Simulation summary

PBEsol predicts that TaCrIr10 (space group C2/m, #12) has a lowest q = 0 optical phonon frequency ν_opt (minus sign if imaginary) of 91.90 cm^-1.

r²SCAN+D3(BJ) gives HgSbS3 (space group Cmc21, #36) (in the InSbS3 lattice) (remark: doubtful: differences from other cells or methods may come from unequal k-meshes, smearings or other settings) a lowest q = 0 optical phonon frequency ν_opt (minus sign if imaginary) of -76.87 cm^-1.

PET-OMat-S (machine-learned potential) predicts that NaGeO6I (space group P312, #149) (ε_biax = -3% in the (0001) plane) has a lowest q = 0 optical phonon frequency ν_opt (minus sign if imaginary) of 148.2 cm^-1.

GAM predicts that Cr3N (space group P6322, #182) has a lowest q = 0 optical phonon frequency ν_opt (minus sign if imaginary) of 161.1 cm^-1.